Computed values

HSE06 predicts that orthorhombic NaAg3HfS4 (Ima2, #46) has an energy relative to the P-43m order of 86.15 meV/atom.